hydroxylated (-111) surface of monoclinic HfO2 with 2.3 terminal and 2.3 bridging OH groups per nm², surface O atom (bonded to Hf, and to Hf of the adsorbate; accepting an H bond from O; level with the adsorbate-free surface's top heavy atom) beside the adsorbed product of the step O-Hf(NMe2)3* + O3 → O-Hf(NMe2)2(NMeCH2-OOOH)* (earlier: Hf(NMe2)4 binds at O-H and loses NMe2 as HNMe2), adsorbate coverage of 0.76 per nm²
functional: r2SCAN ΔSCF on r2SCAN+rVV10 geometries
remark: its lab check passed, but had no case like this; the product may have lower forms
EB(O 1s) (adsorbate-free surface E_vac = 0, calibrated to one experimental line): 534.75 eV
O 1s binding energy shift relative to the substrate peak: -0.45 eV
O 1s CLS in the initial-state approximation, relative to the substrate peak: -0.47 eV
O 1s final-state shift vs. the substrate line: 0.02 eV

α-cristobalite SiO2(101) with 4.9 single silanols per nm², O atom (in CF2O; bonded to C, and to Si of the surface) of reacted COF2 (turned into CHF2O2 (with OH from the slab, on Si)), coverage 0.61 per nm²
functional: HSE06 ΔSCF on r2SCAN+rVV10 geometries
remark: its lab check passed, but had no case like this; other products may be lower
EB(O 1s) (adsorbate-free surface E_vac = 0, calibrated to one experimental line): 538.95 eV
O 1s binding energy shift relative to the substrate peak: 0.99 eV

a-InGaZnO4 functionalized with OH at 6.9 groups/nm², surface O atom (bonded to Ga, and to Zr of the adsorbate; 0.5 Å below the adsorbate-free surface's top heavy atom) beside the adsorbed product of the step O-Zr(NEtMe)3* + H2O → O-Zr(NEtMe)2(OH)* + HNEtMe (earlier: Zr(NEtMe)4 binds at O-H and loses NEtMe as HNEtMe), adsorbate coverage of 0.86 per nm²
functional: HSE06 ΔSCF on r2SCAN+rVV10 geometries
remark: its lab check passed, but had no case like this; one small patch, and a learned potential made the glass; the surface is metastable, as it has a lower form; the product may have lower forms
EB(O 1s) (adsorbate-free surface E_vac = 0, calibrated to one experimental line): 534.75 eV
O 1s binding energy shift relative to the substrate peak: 0.21 eV

hydroxylated α-Al2O3 (0001) facet with bridge-bonded OH at a surface concentration of 15.3/nm², surface O atom (bonded to H and 2 Al, and to B of the adsorbate; donating 2 H bonds to O; 0.1 Å above the adsorbate-free surface's top heavy atom) beside intact adsorbed BH3, adsorbate coverage of 0.73 per nm²
functional: HSE06 ΔSCF on r2SCAN+rVV10 geometries
remark: its lab check passed, but had no case like this
EB(O 1s) (adsorbate-free surface E_vac = 0, calibrated to one experimental line): 536.84 eV
O 1s binding energy shift relative to the substrate peak: 2.68 eV

(2×2)-O/Ru(0001) (0.25 ML, hcp hollow), O atom (bonded to C and Si; one of 2 alike) of intact adsorbed Si(OEt)4, adsorbate coverage of 0.99 per nm²
functional: r2SCAN ΔSCF on r2SCAN+rVV10 geometries
remark: its lab check passed, but had no case like this; the hole is probably overscreened in this small cell
O 1s core-level binding energy relative to EF (calibrated against one experimental peak): 532.61 eV

Mo(110) (clean surface), O atom (in MoO2; bonded to Mo, and to 3 Mo of the surface) of the adsorbed product of the step MoO2Cl* → MoO2* + Cl* (earlier: MoO2Cl2 dissociates at its bond to Cl), adsorbate coverage of 0.89 per nm²
functional: RPBE ΔSCF on r2SCAN+rVV10 geometries
remark: its lab check passed, but had no case like this; the product may have lower forms
O 1s core-level binding energy relative to EF (calibrated against one experimental peak): 530.91 eV

(111) surface of iridium with 25% of its fcc hollows occupied by oxygen in a 2×2 superstructure, O atom (bonded to C; accepting an H bond from O) of intact adsorbed acetylacetone (enol), adsorbate coverage of 0.98 per nm²
functional: RPBE ΔSCF on r2SCAN+rVV10 geometries
remark: its lab check passed, but had no case like this; a bond of the surface opens
O 1s core-level binding energy relative to EF (calibrated against one experimental peak): 530.55 eV

hydroxylated w-ZnO(0001) with a bridging OH coverage of 5.6 nm⁻², surface O atom (bonded to H and Zn, and to C of the adsorbate; donating an H bond to O; 0.6 Å above the adsorbate-free surface's top heavy atom) beside intact adsorbed acetic acid, adsorbate coverage of 0.92 per nm²
functional: HSE06 ΔSCF on r2SCAN+rVV10 geometries
remark: the slab has an unscreened polarization field; the slab's own field lowers the top's lines by roughly 0.2 eV against the substrate's; at best metastable, as a reacted form is lower; a bond of the surface opens
EB(O 1s) (adsorbate-free surface E_vac = 0, calibrated to one experimental line): 535.03 eV
O 1s binding energy shift relative to the substrate peak: 1.91 eV

bare Cu2O(111), surface O atom (bonded to 4 Cu; 2.5 Å below the surface's top heavy atom; one of 4 alike)
functional: r2SCAN ΔSCF on r2SCAN+rVV10 geometries
remark: its lab check passed, but had no case like this; another termination may be more stable; the surface is metastable, as it has a lower form
O 1s core ionization energy (vacuum-level reference, calibrated using one measured peak): 535.58 eV
O 1s binding energy shift relative to the substrate peak: -0.16 eV
O 1s CLS in the initial-state approximation, relative to the substrate peak: -0.09 eV
O 1s final-state shift vs. the substrate line: -0.07 eV

hydroxylated (-111) face of monoclinic-phase ZrO2 bearing 4.5 bridging OH groups per square nanometer, O atom (in C2H7NOZr; bonded to H and Zr) of the adsorbed product of the step (O)2Zr(NMe2)2* + H2O → (O)2Zr(NMe2)(OH)* + HNMe2 (earlier: Zr(NMe2)4 binds at O-H and loses NMe2 as HNMe2, then the grafted group loses NMe2 as HNMe2 to another O-H), adsorbate coverage of 0.75 per nm²
functional: r2SCAN ΔSCF on r2SCAN+rVV10 geometries
remark: its lab check passed, but had no case like this; the product may have lower forms
EB(O 1s) (adsorbate-free surface E_vac = 0, calibrated to one experimental line): 536.09 eV
O 1s binding energy shift relative to the substrate peak: 1.43 eV
O 1s CLS in the initial-state approximation, relative to the substrate peak: 0.00 eV
O 1s final-state shift vs. the substrate line: 1.43 eV

adsorbate-free cubic-phase TaN(100) with structural distortion, O atom (bonded to H and C, and to Ta of the surface; donating an H bond to O) of intact adsorbed hexafluoroacetylacetone (enol), adsorbate coverage of 0.65 per nm²
functional: RPBE ΔSCF on r2SCAN+rVV10 geometries
remark: its lab check passed, but had no case like this; the thin slab distorts; the surface is metastable, as it has a lower form; the slab is probably too thin, so it may be 0.4 eV off
O 1s core-level binding energy relative to EF (calibrated against one experimental peak): 533.67 eV

a-HfO2/a-SiO2 capacitor with TiN(001) top and bottom electrodes and an extra 1.7 O atoms per nm², O atom (bonded to 1 Al at 1.86 Å and 2 Hf at 2.07 to 2.09 Å; bonded to the added Al; 1.9 Å into the amorphous HfO2 from the electrode's outer plane) at Al on Ti's site (in the electrode's outer plane against the amorphous HfO2) in a stack
functional: LAK ΔSCF on r2SCAN geometries
remark: atoms' shifts narrowly missed their lab check; one small model of the interface; the oxide's binding energies are probably too high
O 1s core-level binding energy referenced to EF and calibrated against one experimental peak: 530.80 eV

gaseous nitrous oxide (N2O), O atom (bonded to N), free gas-phase molecule
functional: HSE06 ΔSCF on r2SCAN+rVV10 geometries
O 1s core ionization energy (vacuum-level reference, calibrated using one measured peak): 541.68 eV
O 1s XPS peak shift in binding energy, referenced to O with 2 bonded H neighbours in H2O vapour: 1.78 eV

a-HfO2 between two Ti3AlC(001) contacts, O atom (bonded to 1 Si at 1.65 Å and 2 Hf at 2.04 to 2.15 Å; bonded to the added Si; 4.6 Å into the amorphous HfO2 from the electrode's outer plane) at Si on Hf's site (3.2 Å into the amorphous HfO2 from the electrode's outer plane) in a stack
functional: LAK ΔSCF on r2SCAN geometries
remark: atoms' shifts narrowly missed their lab check; one small model of the interface; the stack's own moments are left out; the oxide's binding energies are probably too high
O 1s core-level binding energy referenced to EF and calibrated against one experimental peak: 532.63 eV

W(110) (clean surface), O atom (bonded to H and C, and to W of the surface) of intact adsorbed BuOH, adsorbate coverage of 0.88 per nm²
functional: r2SCAN ΔSCF on r2SCAN+rVV10 geometries
remark: its lab check passed, but had no case like this
O 1s core-level binding energy relative to EF (calibrated against one experimental peak): 533.51 eV

pristine TiN (100) facet, O atom (bonded to C, and to Ti of the surface) of intact adsorbed benzaldehyde, adsorbate coverage of 0.86 per nm²
functional: RPBE ΔSCF on r2SCAN+rVV10 geometries
remark: its lab check passed, but had no case like this
O 1s core-level binding energy relative to EF (calibrated against one experimental peak): 530.98 eV

Rh(111) (clean surface), O atom (in MoO2; bonded to Mo, and to Rh of the surface) of the adsorbed product of the step MoO2Cl* → MoO2* + Cl* (earlier: MoO2Cl2 dissociates at its bond to Cl), adsorbate coverage of 1.01 per nm²
functional: r2SCAN ΔSCF on r2SCAN+rVV10 geometries
remark: its lab check passed, but had no case like this; the product may have lower forms
O 1s core-level binding energy relative to EF (calibrated against one experimental peak): 529.39 eV

(3OH + H2O)/AlN(0001) with one adsorbate on each top-layer Al, surface O atom (bonded to 2 H and Al; donating an H bond to Cl, donating an H bond to O; 0.1 Å below the adsorbate-free surface's top heavy atom) beside reacted HfCl4 (split into Cl3Hf (on O) and Cl (with no bond to the surface)), adsorbate coverage of 1.00 per nm²
functional: r2SCAN ΔSCF on r2SCAN+rVV10 geometries
remark: its lab check passed, but had no case like this; the slab has an unscreened polarization field; the surface is metastable, as it has a lower form; the slab's own field lowers the top's lines by roughly 0.55 eV against the substrate's; other products may be lower
EB(O 1s) (adsorbate-free surface E_vac = 0, calibrated to one experimental line): 537.14 eV

gaseous dicarbonyl(cyclopentadienyl)(ethyl)ruthenium (RuCpEt(CO)2), O atom (bonded to C; one of 2 alike), free gas-phase molecule
functional: RPBE ΔSCF on r2SCAN+rVV10 geometries
remark: its lab check passed, but lacked some of these elements
O 1s core ionization energy (vacuum-level reference, calibrated using one measured peak): 538.61 eV
O 1s XPS peak shift in binding energy, referenced to O with 2 bonded H neighbours in H2O vapour: -1.29 eV

surface-hydroxylated anatase TiO2(001) (4.7 OH_t/nm²), surface O atom (bonded to Ti; accepting an H bond from N, accepting 2 H bonds from O; 0.2 Å below the adsorbate-free surface's top heavy atom) beside reacted BuNH2 (turned into C4H12N (with H from the slab, with no bond to the surface)), adsorbate coverage of 0.78 per nm²
functional: HSE06 ΔSCF on r2SCAN+rVV10 geometries
remark: the real surface's full reconstruction is left out; other products may be lower
EB(O 1s) (adsorbate-free surface E_vac = 0, calibrated to one experimental line): 535.27 eV
O 1s binding energy shift relative to the substrate peak: -0.49 eV

pristine MgO (100) facet, O atom (bonded to H and O, and to Mg of the surface; donating an H bond to O; one of 2 alike) of intact adsorbed H2O2, adsorbate coverage of 0.71 per nm²
functional: HSE06 ΔSCF on r2SCAN+rVV10 geometries
remark: less sure, as electrons probably drifted into a level that the hole pulls down
EB(O 1s) (adsorbate-free surface E_vac = 0, calibrated to one experimental line): 537.79 eV
O 1s binding energy shift relative to the substrate peak: 4.10 eV

gaseous acetylacetone (enol) (Hacac), O atom (bonded to H and C; donating an H bond to O), free gas-phase molecule
functional: RPBE ΔSCF on r2SCAN+rVV10 geometries
O 1s core ionization energy (vacuum-level reference, calibrated using one measured peak): 538.57 eV
O 1s XPS peak shift in binding energy, referenced to O with 2 bonded H neighbours in H2O vapour: -1.33 eV

β-Si3N4(0001) (6.0 NH2/nm², 6.0 NH/nm²), O atom (bonded to N and Si of the surface) of reacted atomic O (turned into H2NO (with NH2 from the slab, on Si)), adsorbate coverage of 0.67 per nm²
functional: r2SCAN ΔSCF on r2SCAN+rVV10 geometries
remark: its lab check passed, but had no case like this; other products may be lower
EB(O 1s) (adsorbate-free surface E_vac = 0, calibrated to one experimental line): 536.39 eV

Si0.5Ge0.5(100)-(2×1) slab whose dimer atoms each carry one H, O atom (bonded to 2 Si of the surface) of reacted O3 (split into O (on Si) and O2 (on Ge and Si)), adsorbate coverage of 0.82 per nm²
functional: HSE06 ΔSCF on r2SCAN+rVV10 geometries
remark: one random arrangement of the alloy; other products may be lower
EB(O 1s) (adsorbate-free surface E_vac = 0, calibrated to one experimental line): 535.87 eV